Formula, Symmetry, Case, Method, Remark, Result
ordered AlP₀.₅As₀.₅, R3m, "neutral V_{As} (site 4 of 4), 48-atom supercell, referenced to the pure elements", PBEsol, -, formation energy 3.79 eV
ZnAl, P4/nmm, "neutral C interstitial, 32-atom cell", PBEsol, doubtful, density of states within about 0.4 eV of the Fermi level 0.314 states/eV per atom